Crystal	Space group	Case	experimental value	Theory	Result
15R-zinc(II) sulfide	-	Au dopant on a Zn site (site 4 of 5), doped with 6.67% gold	-	DFT-PBEsol	lattice constant a 3.792 Å; lattice constant c 46.70 Å; mean distance from the doped site to its 4 nearest neighbours 2.424 Å; change in volume per atom 0.723 %
rock-salt tin monophosphide	Fm3̄m	-	a = 5.536 Å (NaCl type), density = 5.86 g/cm³ (NaCl type, high-pressure phase quenched to ambient, powder X-ray diffraction)	DFT-PBE	lattice constant a 5.593 Å; density 5.684 g/cm³; mean distance to the nearest neighbour 2.796 Å; mean distance from P to its 6 nearest neighbours 2.796 Å
orthorhombic N2 Ta1 W1	Pmm2	Cl dopant on a N site (next to 4 Ta and 2 W), sublattice concentration 1/16	-	DFT-PBEsol	lattice constant a 2.905 Å; lattice constant b 2.911 Å; lattice constant c 5.036 Å; mean distance from the doped site to its 6 nearest neighbours 2.349 Å; change in volume per atom 2.754 %
tetragonal ordered Ba₀.₅Ca₀.₅TiO₃	P4/mmm	-	-	DFT-PBEsol	lattice constant a 5.545 Å; lattice constant c 3.905 Å; density 5.104 g/cm³; mean distance to the nearest neighbour 2.116 Å; mean distance from Ca to its 12 nearest neighbours 2.746 Å
rhombohedral K1 O2 Sc1	R3̄m	-	a = 3.22, c = 18.3 Å (α-NaFeO2 type, powder)	DFT-PBEsol	lattice constant a 3.197 Å; lattice constant c 18.16 Å
monoclinic O8 Ti1 V3	C2/m	-	-	DFT-PBEsol	lattice constant a 9.101 Å; lattice constant b 5.681 Å; lattice constant c 4.552 Å
Pd2Ni2SiGe3	Pm	Mn substituting for Ni (next to 4 Ge, 4 Pd and 2 Si), under +3% of biaxial strain in the (001) plane (on the ordered crystal's own axes), 25% Mn	-	DFT-PBEsol	lattice constant a 5.649 Å; lattice constant b 3.590 Å; lattice constant c 5.797 Å; mean distance from the doped site to its 10 nearest neighbours 2.651 Å; change in volume per atom 0.868 %
tetragonal palladium monoxide	P4₂/mmc	-	a = 3.047, c = 5.343 Å (tetragonal, 293 K), density = 8.31 g/cm³	DFT-PBEsol	lattice constant a 3.034 Å; lattice constant c 5.341 Å; density 8.272 g/cm³; mean distance to the nearest neighbour 2.021 Å; mean distance from O to its 4 nearest neighbours 2.021 Å
trigonal ordered CuIn₀.₅Ga₀.₅O₂	P3̄m1	Cl dopant on an O site (next to 1 Cu), doped with 25% chlorine	-	DFT-PBE	lattice constant a 3.221 Å; lattice constant c 13.19 Å; mean distance from the doped site to its nearest neighbour 2.117 Å; change in volume per atom 15.74 %
monoclinic ordered W₀.₅Mo₀.₅STe	Cm	Sb dopant on a Mo site, sublattice concentration 1/6	-	r²SCAN+D3(BJ)	lattice constant a 13.96 Å; lattice constant b 3.373 Å; lattice constant c 5.916 Å; mean distance from the doped site to its 6 nearest neighbours 2.784 Å; change in volume per atom 2.562 %
tetragonal B2 Ga1 P3	I4̄m2	Si dopant on a P site (next to 2 B), sublattice concentration 1/15	-	DFT-PBE	lattice constant a 3.380 Å; lattice constant c 15.15 Å; mean distance from the doped site to its 2 nearest neighbours 2.043 Å; change in volume per atom 0.094 %
tetragonal SrHF (strontium hydride fluoride)	I4̄m2	+0.75% biaxial strain in the (001) plane	-	DFT-PBEsol	lattice constant a 4.112 Å; lattice constant c 5.729 Å